Ca2Rh6B in Fm-3m, neutral Rh vacancy, 36-atom cell, from the pure elements | r2SCAN meta-GGA | formation energy: 1.25 eV
Mn2Ga2Sn in P-3m1, #164, (10-10)-oriented surface, 3.8-Å-thick slab | r2SCAN meta-GGA | surface energy: 0.99 J/m²
YSc2AlC in P4/mmm, neutral Y-on-Al antisite, 30-atom cell, from the pure elements | HSE06 hybrid DFT (remark: doubtful: it includes the strain energy of another functional's geometry) | formation energy: 4.03 eV
Hf4FeSi in P4/mcc, (101) surface, 4.1 Å film | GGA-PBEsol | work function: 3.85 eV
CaScSe2 in P4/nmm, #129, neutral scandium-on-selenium antisite (next to 1 Ca and 5 Sc), 32-site supercell | r2SCAN meta-GGA | mean outward shift of the defect site's first shell of neighbours: 0.035 Å | largest shift of a host atom: 0.752 Å
YIrZn4 in F-43m, #216, neutral iridium-on-yttrium antisite, 24-site supercell | r2SCAN meta-GGA | calculated gap between filled and empty levels: 0.000 eV
TiVNi2Si2Ge2 in Fmmm | r2SCAN meta-GGA | volume: 12.9 Å³ per atom
Ca3Cu in P4/mmm, #123, strontium atom occupying a calcium lattice site (12-fold site), site fraction 1/24 | r²SCAN+SOC | density of states within about 0.4 eV of the Fermi level: 0.878 states/eV per atom
Ti3SnO8 in P2, #3, phosphorus atom occupying an oxygen lattice site (site 2 of 4), site fraction 1/16 | MACE-MPA-0 (machine-learned potential) | substitution energy: 6.47 eV
YGaI4 in C2/m, #12, free-standing 2D crystal, 1-layer | DFT-LDA | hole mass (harmonic mean over directions): 0.530 m_e
Ruddlesden-Popper Ba2ZrO4 in I4/mmm, #139, carbon atom occupying an oxygen lattice site (next to 2 Zr), site fraction 1/20 | MACE-MPA-0 (machine-learned potential) | substitution energy: 7.75 eV
Sc3O in P63/mcm, #193, neutral oxygen vacancy, O-rich limit, 24-atom supercell | DFT-LDA (remark: doubtful: it includes the strain energy of another functional's geometry) | formation energy: 7.13 eV
Y2Rh2Au in P4/mbm, (100) surface, 3.6 Å film | TM (remark: doubtful: it includes the strain energy of another functional's geometry) | surface energy: 1.64 J/m²
ZrPt8 in I4/mmm, #139 | N12 | calculated band gap: 0.00 eV
HfTa3C2 in P-3m1, #164, sodium atom occupying a hafnium lattice site, with 25% sodium | r²SCAN+SOC | density of states within about 0.4 eV of the Fermi level: 0.494 states/eV per atom
BaPtAuAs2 in P4/nmm, neutral Pt-on-As antisite (5-fold site), 30-atom cell | HSE06 hybrid DFT | density of states within about 0.4 eV of the Fermi level: 0.320 states/eV per atom